At the RPBE + transition-state theory with r2SCAN vibrations level, hexagonal Pd₂Si in P-62m (0.2 at.% Pd-rich) (remark: the same calculation in r2SCAN missed its lab check on diffusion in compounds; may not be converged with the cell's size; the crystal distorts easily, so it may depend on the cell; a lower path may exist) shows an Arrhenius activation energy of the c-axis mass-transport diffusion coefficient of Pd (not the tracer coefficient) at 300 °C of 0.58 eV.

According to DD-RSH-CAM, a Zn interstitial (Znᵢ) in wurtzite BeO (remark: a lower state may be missing; a charge may not be stable; the host's gap may be too wide; this method missed its lab check) has a (2-/3-) defect level above the top of the valence band of 10.08 eV, a (2-/3-) defect level below the bottom of the conduction band of 1.59 eV, a (3-/4-) defect level above the top of the valence band of 10.27 eV and a (3-/4-) defect level below the bottom of the conduction band of 1.40 eV.